Computed values

formula & space group & case & functional & remark & result \\
\hline
rhombohedral Li$_{2}$Mo$_{3}$Se$_{4}$ (10$\bar{1}$1) & R$\bar{3}$, rhombohedral & - & r²SCAN & may be polar & surface energy 0.66 J m-2 \\
hexagonal Ni$_{2}$Si & P$\bar{6}$2m, hexagonal & - & r2SCAN, harmonic & - & lowest Γ-point optical phonon frequency (r2SCAN, negative if imaginary) 150 1/cm; largest vibrational wavenumber at the Brillouin-zone centre (r2SCAN, LO shift omitted) 412 1/cm; lowest cell-doubling phonon frequency (r2SCAN, negative if imaginary) 91 1/cm; softest unstable phonon frequency calculated with the r2SCAN functional (negative, or 0 if there is none) 0 1/cm; phonon cutoff frequency from r2SCAN 429 1/cm; r2SCAN phonon frequency averaged over all modes 242 1/cm \\
monoclinic LaO$_{3}$Y (401) & Cm, monoclinic & - & r²SCAN & - & surface energy 0.98 J m-2 \\
trigonal Al$_{2}$LiNi$_{3}$ & P$\bar{3}$m1, trigonal & - & r²SCAN & the magnetic order is undecided & total magnetic moment per atom 0.11 μB/atom \\
Ti3CBi & Cmcm & (010) surface & r2SCAN+rVV10 & - & work function Φ 4.31 eV \\
trigonal C$_{12}$Hf$_{6}$O$_{6}$Rb$_{2}$Ti$_{9}$ & P$\bar{3}$1m, trigonal & - & r²SCAN & - & volume 12.4 Å³/atom \\
trigonal Nb$_{9}$O (21$\bar{3}$0) & P$\bar{3}$m1, trigonal & - & r²SCAN & - & surface energy 2.25 J m-2 \\
CoScO3 & Pnma & - & r²SCAN & - & ρ$_{calc}$ 5.47 g/cm^3; ΔE vs. competing phases 31 meV per atom; atomisation energy per atom 6.02 eV per atom \\
tetragonal BaO$_{12}$W$_{6}$ & I4/m, tetragonal & - & r²SCAN & - & max. atomic moment 0.43 μ_B; μ$_{0M}$ 0.00 T; energy advantage of parallel spin alignment over the best alternative arrangement -19 meV per magnetic atom \\
AgCuZnSiS4 & Pna21 & (210) surface & r²SCAN & - & surface energy 0.31 J m-2 \\
cubic O$_{3}$RaTi (211) & Pm$\bar{3}$m, cubic & - & r2SCAN+rVV10 & - & surface energy 0.86 J m-2 \\
orthorhombic Al$_{2}$Se$_{3}$ (100) & Imm2, orthorhombic & - & r²SCAN & - & surface energy 0.46 J m-2 \\
rhombohedral CePt$_{8}$ & R$\bar{3}$m, rhombohedral & - & r²SCAN & - & heat of formation -0.42 eV per atom \\
tetragonal As$_{2}$Cd & I4$_{1}$22, tetragonal & - & the study of doping limits (r2SCAN+rVV10, against HSE06's band edges) & - & VBM-referenced Fermi energy at the hole-doping limit 0.09 eV; n-type pinning energy below the CBM -0.43 eV \\
orthorhombic HfLu$_{2}$S$_{6}$Sn & Fdd2, orthorhombic & - & r2SCAN+rVV10 & - & volume 24.0 Å³/atom \\
tetragonal Ba$_{2}$O$_{3}$PtSc (101) & P4/nmm, tetragonal & - & r²SCAN & - & surface energy 0.56 J m-2 \\
Sr3AsBr3 & Pm-3m & - & r²SCAN & - & volume 34.9 Å³/atom \\
trigonal AlC$_{12}$PSi$_{10}$ & P3, trigonal & - & r²SCAN & - & shear modulus G 196 GPa; modulus of elasticity in tension 455 GPa \\
tetragonal As$_{2}$O$_{4}$Zn & P4/mnc, tetragonal & - & HSE & - & theoretical bandgap 2.70 eV \\
monoclinic NbO$_{5}$P & P2$_{1}$/c, monoclinic & - & r²SCAN & - & theoretical bandgap 3.07 eV \\
trigonal C$_{4}$O$_{2}$Zr$_{9}$ & P$\bar{3}$c1, trigonal & - & r²SCAN & the magnetic order is undecided & max. atomic moment 0.06 μ_B; μ$_{0M}$ 0.05 T; magnitude of the spin polarization at the Fermi level 24 % \\
tetragonal AcAlO$_{6}$SrTi (102) & P4$_{2}$/mmc, tetragonal & - & r²SCAN & may be polar & surface energy 2.11 J m-2 \\
monoclinic Mg$_{2}$N$_{3}$Sb & C2/c, monoclinic & - & r²SCAN & - & clamped-ion permittivity ε$_{∞}$ computed with the r2SCAN functional 6.48 \\
BaSb2O6 & P-31m & - & the study of doping limits (r2SCAN, against HSE06's band edges) & - & n-type pinning energy below the CBM -0.79 eV \\
Ti3Pt2Au2C2 & R-3m & - & r²SCAN & with spin-orbit coupling & ΔE vs. competing phases 94 meV per atom \\
delafossite CuInO$_{2}$ & - & elements: metals & r²SCAN & - & energy cost of the most favourable interchange of two atoms of different species 2.40 eV \\
cubic BeCoNiSi & F$\bar{4}$3m, cubic & temperature: 1600 & PET-OMat, by classical dynamics at 300 K & - & linear thermal expansion coefficient at 300 K from molecular dynamics with a universal interatomic potential 12.9 10⁻⁶/K \\
rhombohedral C$_{4}$Mo$_{3}$Ti (01$\bar{1}$5) & R3m, rhombohedral & - & r²SCAN & - & surface energy 2.91 J m-2 \\
Ca4IrIn & P-1 & (01-1) surface & learned potential, on a structure that it relaxed and DFT didn't & - & MLIP adsorption energy of O (MLIP-relaxed structure, no DFT relaxation) -1.98 eV; OH adsorption energy E$_{ads}$ by machine-learned force field (MLFF-optimised geometry, not re-optimised with DFT) -2.41 eV; MLIP adsorption energy of O relative to that of OH (MLIP-relaxed structure, no DFT relaxation) 0.42 eV \\
orthorhombic Rh$_{2}$SnTe (001) & Pmn2$_{1}$, orthorhombic & - & RPBE & - & adsorption energy of atomic hydrogen at the GGA-RPBE level -0.16 eV \\
Pb3SnTe4 & Pmm2 & (101) surface & r2SCAN+rVV10 & - & surface energy 0.35 J m-2 \\
trigonal In$_{3}$Se$_{11}$W$_{4}$ (0001) & P$\bar{3}$, trigonal & - & r2SCAN+rVV10 & - & surface energy 0.19 J m-2 \\